{"compound": "magnesium beryllium zinc sulfide (MgBeZn4S6)", "space_group": "Cm", "system": "+2% strain applied along the [100] axis", "method": "HSE06", "volume per atom [Å³ per atom]": 19.5}
{"compound": "zirconium niobium carbide (ZrNbC2)", "space_group": "P-3m1", "method": "PBEsol+SOC", "N(E) within ~0.4 eV of EF [states/eV per atom]": 0.290}
{"compound": "strontium calcium platinum antimonide (SrCaPt4Sb4)", "space_group": "P4mm", "system": "+3% biaxial strain parallel to (001)", "method": "PBEsol", "remark": "doubtful", "N(E) within ~0.2 eV of EF [states/eV per atom]": 0.519, "E_strained − E_unstrained [meV/atom]": 10.56}
{"compound": "Cs4Pb4I3Cl9", "space_group": "Pm", "system": "+2% biaxial strain parallel to (100)", "method": "PET-OMat-S (machine-learned potential)", "E_strained − E_unstrained [meV/atom]": 1.680, "⟨σ∥⟩ (tension positive) [GPa]": 0.329}
{"compound": "europium iodide (EuI2)", "space_group": "Pnma", "method": "PBEsol", "remark": "doubtful", "computed bandgap [eV]": 0.74}
{"compound": "barium gold cadmium germanide (BaAuCdGe2)", "space_group": "I-4m2", "method": "TM", "remark": "doubtful: it includes the strain energy of another functional's geometry", "heat of formation [eV/atom]": -0.46}
{"compound": "cadmium niobium oxide (CdNb2O6)", "space_group": "Pbcn", "method": "HSE06", "computed direct band gap [eV]": 5.219}
{"compound": "intermetallic Ba2Ni4Sn3Bi", "space_group": "P-4m2", "method": "LDA", "heat of formation [eV/atom]": -0.40}
{"compound": "GeClBr", "space_group": "C2/m", "method": "LDA", "remark": "doubtful: it relaxed to a cell whose proportions differ from the given one's by over 8%", "hole eff. mass (directional harmonic avg.) [m_0]": 1.101}
{"compound": "BaHfSb2O8", "space_group": "P-3m1", "method": "r²SCAN", "density ρ [g/cm³]": 5.342, "mean distance to the closest neighbouring atom [Å]": 1.965, "a [Å]": 5.797}
{"compound": "WMoAs2Br2", "space_group": "P3m1", "system": "-2% biaxial strain parallel to (0001)", "method": "GW (G0W0@PBEsol)", "computed direct band gap [eV]": 1.259}
{"compound": "Sn3SSeTe", "space_group": "C2", "method": "r²SCAN", "volume per atom [Å³ per atom]": 28.6}
{"compound": "Mg7SnO8", "space_group": "R-3m", "method": "MACE-MPA-0 (machine-learned potential)", "isotropic shear modulus μ (Hill approximation) [GPa]": 61.97, "Young's modulus (Voigt–Reuss–Hill average) [GPa]": 162.2, "single-crystal elastic constant C11 [GPa]": 270.9, "single-crystal elastic constant C12 [GPa]": 86.53, "single-crystal elastic constant C13 [GPa]": 64.19, "single-crystal elastic constant C33 [GPa]": 300.7}
{"compound": "intermetallic Co9InSn2", "space_group": "P-3m1", "method": "HSE06", "remark": "doubtful", "volume per atom [Å³ per atom]": 14.3}
{"compound": "Bi2CN2O2", "space_group": "P63/mmc", "method": "LDA", "hole eff. mass (directional harmonic avg.) [m_0]": 1.593}
{"compound": "Ga8P7Sb", "space_group": "I-42m", "system": "(001)-plane biaxial strain: +1.6%, cell clamped out of plane", "method": "GFN1-xTB (tight binding)", "E_strained − E_unstrained [meV/atom]": 5.343, "⟨σ∥⟩ (tension positive) [GPa]": 2.228}